DFT results

cubic Ba2 O6 Ru1 Zn1 (Fm-3m) was studied in DFT (r2SCAN), where its 400–700 nm absorption cross section per volume of a sphere in water in the small-particle limit equals 14 μm²/μm³ and its 700–1350 nm absorption cross section per volume of a sphere in water in the small-particle limit equals 1.2 μm²/μm³. tetragonal Ba1 Cu1 Rh1 Sb2 (P4/nmm) was studied in DFT (r2SCAN), where its wavelength of the reflectance dip equals 500 nm and its dip reflectance equals 26 %. monoclinic As1 Be1 Ge1 P1 (Cc) was studied in r²SCAN shifted to the HSE06 gap, where its computed E_onset − Eg equals 1.21 eV, its lowest photon energy with direct absorption coefficient α_dir ≥ 10 μm⁻¹ equals 2.84 eV, its direct optical absorption coefficient α at λ = 589 nm equals 0.037 per μm and its ideal solar cell efficiency η (thickness L = 0.5 μm, direct absorption) equals 6.1 %. cubic F3 Hg1 Na1 (P213) was studied in DFT (r2SCAN), where its energy separation between the two highest valence bands equals 0.00 eV. monoclinic Na2 Pu1 Sc1 Te4 (P2/m) was studied in r²SCAN+rVV10, where its electric field gradient Vzz at Sc equals -0.39 ×10²¹ V/m², its EFG asymmetry (Sc) equals 0.44, its magnitude of the Sc quadrupole coupling constant equals 2.08 MHz and its highest-frequency Sc NQR line equals 0.437 MHz. orthorhombic Ag2 Mg5 Y1 (Immm) was studied in DFT (r2SCAN), where its worst-axis resistivity scaling figure of merit ρ0 × λ equals 14.3 ×10⁻¹⁶ Ω m². tetragonal Ga2 Mg1 Mn1 (P4/mmm) was studied in DFT (r2SCAN), where its highest spin moment in any atom-centred sphere equals 3.80 μ_B. monoclinic Co2 La8 Ru1 (C2/m) was studied in DFT (r2SCAN), where its unscreened plasma energy of the conduction electrons equals 2.05 eV, its lowest bare plasma energy over all polarisations equals 1.75 eV, its position of the lowest plasmon resonance equals 10.38 eV, its −ε1/ε2 at 633 nm equals 0.29, its solar absorptivity of the opaque material equals 38 % and its visible light transmission (VLT) through a 10 nm film equals 23 %.